First-principles data

GaOY₃ in Cmcm, (001) surface plane by r2SCAN meta-GGA => electron work function 2.6 eV
Hf₄InRu₅ in R3̄m, (101̄4) surface plane by r2SCAN meta-GGA => electron work function 3.9 eV